First-principles data

formula	symmetry	case	functional	remark	result
Ba2SrAg2	P4/mbm	neutral Sr-on-Ba antisite, 30-atom cell, from the pure elements	DFT-PBEsol	-	formation enthalpy -0.02 eV
inverse Heusler Mn2FeAl	-	-	DFT-PBEsol	doubtful	cell parameter a 5.652 Å; calculated density 7.090 g/cm³; mean nearest-neighbor separation 2.447 Å; shortest interatomic distance 2.447 Å
InGa2Al5N8	P3m1	neutral N vacancy (site 7 of 8), 64-atom cell	DFT-r2SCAN	-	total spin magnetic moment of the cell 1 μB; highest spin magnetic moment among all atomic sites 0.056 μB
Ru2NiCuAl4 (100)	I4mm	6.0 Å film	DFT-PBEsol	-	electronic density of states near the Fermi level (within about 0.2 eV) 0.649 states/eV per atom
Sc2Pd3Sn2 (11-20)	R3m	11.3 Å film	DFT-PBEsol	-	γ_surf 1.34 J m⁻²
Sr2GeO4	Fddd	-	DFT-PBEsol	-	formation energy per atom -2.59 eV per atom
FeCo4Ge	-	(100) film, about 15 Å thick (on the ordered crystal's own axes), with Pt for the outermost Co	DFT (LDA)	-	workfunction 5.14 eV
PrNiGe2	Cmcm	-	optPBE-vdW	doubtful: it includes the strain energy of another functional's geometry	formation energy per atom -0.68 eV per atom
luzonite Cu3AsS4	-	Mg_Cu defect (site 1 of 2), 1 in 15	MACE-MPA-0 (machine-learned potential)	-	energy of substitution -1.71 eV
α-K3NiO2	-	Ag_Ni defect, 1 in 4	DFT-r2SCAN	doubtful: two programs disagree under PBEsol	total spin magnetic moment of the cell 3 μB
PtRh4Ni3	Pmm2	-	r2SCAN+rVV10	-	total magnetic moment per atom 0.66 μ_B/atom
RhPt4Al5 (110)	P4/m	4.8 Å film	DFT-r2SCAN	-	electronic density of states near the Fermi level (within about 0.2 eV) 0.454 states/eV per atom
PbSnSeTe	R-3m	Bi substituting for Te (next to 6 Pb), 1 in 8	DFT-HSE06	doubtful	energy of substitution 1.62 eV
Mn4Pt2CuAg	C222	-	DFT-r2SCAN	not the ground state	ν (Hill average) 0.347; v_L (polycrystal) 4.210 km/s; v_t (polycrystal) 2.039 km/s; Debye temperature from elastic constants 276.8 K
Mn2GeSe4 (101)	I-42m	15.2 Å film	DFT (LDA)	not the ground state	ionisation energy 5.35 eV
SrCaCr2O8 (100)	I-4m2	3.7 Å film	r2SCAN+rVV10	-	electron affinity 4.20 eV
Hf8TeSeS2	Imm2	-	DFT-PBEsol	-	formation energy per atom -0.87 eV per atom
hexagonal MnCoGe	P63/mmc	Pd substituting for Co, 1 in 12	GAM	-	electronic density of states near the Fermi level (within about 0.4 eV) 0.653 states/eV per atom; spin polarisation of the electronic states near the Fermi level -36.22 %; total spin magnetic moment of the cell 51.22 μB; highest spin magnetic moment among all atomic sites 3.552 μB
BaYMnS4	P2_1/m	-	DFT-HSE06	-	electronic density of states near the Fermi level (within about 0.4 eV) 0.068 states/eV per atom; spin polarisation of the electronic states near the Fermi level 99.50 %; highest spin magnetic moment among all atomic sites 3.654 μB
Ca3CuGa3Sn2	P-62m	-	DFT-PBEsol	-	electronic density of states near the Fermi level (within about 0.4 eV) 0.331 states/eV per atom
Ba2Au5Ga	-	(100) film, about 10 Å thick (on the ordered crystal's own axes)	DFT-HSE06	doubtful: this k-mesh is coarse for a metal	workfunction 3.71 eV
ScTaRuFe (110)	F-43m	4.4 Å film	DFT-PBEsol	-	electronic density of states near the Fermi level (within about 0.2 eV) 1.163 states/eV per atom
Co2CuSi2	P4/mbm	Rh_Co defect, 1 in 12	DFT-PBEsol	-	energy of substitution -0.10 eV
MoRu7 (11-20)	P-6m2	6.8 Å film	DFT-HSE06	-	calculated E_gap 0.00 eV
Sc2ZrO (100)	Cmmm	4.8 Å film	DFT-r2SCAN	-	γ_surf 1.29 J m⁻²
β-InSe	P6_3/mmc	Ir_In defect, 1 in 16	r2SCAN+rVV10	doubtful	energy of substitution 3.02 eV
B5N4P (100)	I-4	6.0 Å film	DFT-HSE06	-	γ_surf 2.91 J m⁻²
Cd2ZnWO6	P2_1/c	In_Zn defect, 1 in 4	DFT-HSE06	-	calculated largest spacing between adjacent energy levels near the Fermi level 3.926 eV; calculated energy separation between the highest filled and lowest empty states 0.000 eV
SnGeSi4 (100)	I-4m2	4.0 Å film, hydrogen-capped	PET-OMat-S (machine-learned potential)	-	surface formation energy with respect to the bulk and H2 molecules 0.129 J m⁻²
V2Cu	Fmmm	-	DFT-PBEsol	-	cell volume per atom 12.3 Å³/atom
Cs2TaBr6	P-3m1	-	r2SCAN+SOC	-	cell volume per atom 35.3 Å³/atom
BaMnCO3F2	P63/m	neutral Mn vacancy, 48-atom cell	DFT-PBEsol	-	total spin magnetic moment of the cell 23 μB; highest spin magnetic moment among all atomic sites 3.972 μB